Computed values

With r2SCAN, we obtain for monoclinic In3Al2P5 (C2/m) a Debye characteristic temperature from elastic data of 383.0 K.
Calculations on a (10-10)-oriented surface of hexagonal CrPdAs (P-62m) (5.6 Å film) with r2SCAN yield an E_vac − EF of 4.6 eV.
With optB88-vdW, we obtain for the (110) surface of Sc5Ru4Rh (P4/mmm) (9.0 Å film) an E_vac − EF of 4.3 eV.
With HSE06, we obtain for orthorhombic cobalt monosilicide (Pnma) a calculated Eg of 0.0 eV.
Calculations on a Sn-on-Cd substitution in rhombohedral cadmium cyanamide (R-3m) (1 in 8) with vdW-DF-C09 (remark: doubtful: it includes the strain energy of another functional's geometry) yield a substitutional energy of 0.6 eV.
Calculations on a slab cut parallel to the (001) plane of Co2Ag2Cu (about 11 Å thick (on the ordered crystal's own axes)) with HSE06 yield a magnetic moment of 0.8 μB per atom.
Calculations on a neutral Ta self-interstitial in trigonal HfZrTaS6 (P312) (27-atom cell) with HSE03 yield a density of electronic states g(E) within roughly 0.4 eV on either side of the Fermi level of 0.282 states/eV per atom.
With GW (G₀W₀@HSE06), we obtain for monoclinic GaAlInN3 (Cc) an optical absorption threshold at 10 per micron of 3.939 eV, a reflectance R at λ = 589 nm of 15.26 %, an optical constant n at 589 nm of 2.282, an imaginary refractive index (589 nm) of 0.000, an optical constant n at 193 nm of 2.726 and an imaginary refractive index (193 nm) of 0.642.